[HSE06 on r2SCAN geometries] hexagonal GaN (P63mc) with Zr substituting for 6.25% of the Ga atoms (2.7×10²¹ cm⁻³), without spin-orbit coupling, periodic arrangement of neutral dopant atoms, undoped bulk r2SCAN cell dimensions (remark: not checked against measurements; dopant states pin the Fermi level, so the carrier count is an estimate): average position of the lowest minority-spin Zr d state in the conduction band above E_VBM = 5.32 eV, bottom edge of the lowest Zr d level (minority spin) in the CB relative to the VBM = 5.00 eV, top of the lowest Zr d level in the minority-spin channel of the conduction band above the valence band maximum = 5.52 eV, filling of the lowest minority-spin zirconium d level in the conduction band = 0.0 %, share on Zr of the lowest minority-spin Zr d level in the conduction band = 53 %